With rev-vdW-DF2, we obtain for conversion of Pt(acac)* and O* into Pt* and CH<sub>3</sub>C(O)<sub>2</sub>CHC(CH<sub>3</sub>)O* on an Pt(111) slab (acac: acetylacetonate) (remark: this method missed its lab check; the path may rise further; the barrier may be too low, as DFT didn't follow the whole path; only an estimate, as no saddle converged) a reaction barrier referenced to the separately adsorbed reactants of 1.72 eV.
Calculations on the reaction Ir(C2H4)2(acac)* + O* → Ir(CH3C(O)CC(CH3)O)(C2H4)2* + OH* on Ir(211) precovered with 7.7 O per nm² (1.82 nm² cell, acac: acetylacetonate) with rev-vdW-DF2 (remark: this method missed its lab check on clean surfaces' barriers; the barrier may be too high, as the path starts above the reactants' lowest state) yield a reaction barrier referenced to the separately adsorbed reactants of 2.49 eV.
With optB88-vdW//rev-vdW-DF2, we obtain for the elementary step TiF<sub>4</sub>(ads) + H(ads) → TiF<sub>3</sub>(ads) + HF(ads) on C54-TiSi<sub>2</sub>(111) (Si termination) precovered with 17.6 H nm⁻² (surface cell area 1.36 nm²) (remark: the same calculation in rev-vdW-DF2 missed its lab check on clean surfaces' barriers; the surface itself rearranges; the layer has a lower arrangement that the search missed; the barrier may be too high, as the path starts above the reactants' lowest state; the layer rearranges into a higher form than its reference, and a lower one may exist; the search may have missed a lower arrangement of the layer; may include a further rebuilding of the surface; a lower path, on which other bonds change too, may exist; the barrier may be too low, as DFT didn't follow the whole path) a reaction barrier referenced to the separately adsorbed reactants of 2.94 eV.
Calculations on the reaction Rh(EtCp)(cod)* + O* → Rh(cyclo[CCH2CH2CHCHCH2CH2CH])(EtCp)* + OH* on Rh(100) (cod: 1,5-cyclooctadiene) with RPBE//rev-vdW-DF2 (remark: an adsorbed state has a lower form, perhaps behind a barrier) yield a reaction barrier referenced to the separately adsorbed reactants of 1.23 eV.